Calculations on monoclinic Ba3P14(10-1)/wurtz-stannite Cu2CdSiS4(110), fit 2 with r²SCAN+rVV10 with HSE06 band edges yield a VBO (Ba3P14 − Cu2CdSiS4) of -0.453 eV and a CBO (Ba3P14 − Cu2CdSiS4) of -0.376 eV.

With r²SCAN+rVV10 with HSE06 band edges, we obtain for R-3m SmSI(0001) on Fd-3m Ge(110), fit 2 (remark: 4f levels left out) a VBO (SmSI − Ge) of -2.15 eV and a CBO (SmSI − Ge) of 0.357 eV.

With r²SCAN+rVV10 with HSE06 band edges, we obtain for monoclinic SrBi2O4(100)/cubic GaP(110) a VBO (SrBi2O4 − GaP) of -1.01 eV and a CBO (SrBi2O4 − GaP) of 0.307 eV.

With r²SCAN+rVV10 with HSE06 band edges, we obtain for cubic SrSe(100)/cubic CaTe(100) a VBO (SrSe − CaTe) of -1.20 eV and a CBO (SrSe − CaTe) of -0.280 eV.

Calculations on I4/mcm KN3(112) on P63/mmc WSe2(0001) with r²SCAN+rVV10 with HSE06 band edges yield a VBO (KN3 − WSe2) of -0.490 eV and a CBO (KN3 − WSe2) of 3.61 eV.

Calculations on cubic SrO(100)/monoclinic BiVO4(010) with r²SCAN+rVV10 with HSE06 band edges yield a VBO (SrO − BiVO4) of 0.0451 eV and a CBO (SrO − BiVO4) of 1.68 eV.

Calculations on P63mc InN(11-20) on Pa-3 RuSe2(100) with r²SCAN+rVV10 with HSE06 band edges yield a VBO (InN − RuSe2) of -0.308 eV and a CBO (InN − RuSe2) of -0.850 eV.

With r²SCAN+rVV10 with HSE06 band edges, we obtain for TiO2(110) (P4_2/mnm)/orthorhombic Zn2SnO4(001) [spinel (100)] a VBO (TiO2 − Zn2SnO4) of 0.399 eV and a CBO (TiO2 − Zn2SnO4) of 0.958 eV.

Calculations on monoclinic HgCdO2(100)/tetragonal SrHBr(001) with r²SCAN+rVV10 with HSE06 band edges yield a VBO (HgCdO2 − SrHBr) of 0.318 eV and a CBO (HgCdO2 − SrHBr) of -2.61 eV.

With r²SCAN+rVV10 with HSE06 band edges, we obtain for cubic CsF(100)/cubic Si(110), fit 2 a VBO (CsF − Si) of -3.20 eV and a CBO (CsF − Si) of 3.03 eV.

With r²SCAN+rVV10 with HSE06 band edges, we obtain for rhombohedral RbTbS2(0001)/cubic BAs(111)B (remark: 4f levels left out) a VBO (RbTbS2 − BAs) of -0.566 eV and a CBO (RbTbS2 − BAs) of 0.805 eV.

With r²SCAN+rVV10 with HSE06 band edges, we obtain for Cc Ga2Se3(010) on F-43m ScNiSb(110) a VBO (Ga2Se3 − ScNiSb) of -1.02 eV and a CBO (Ga2Se3 − ScNiSb) of 0.678 eV.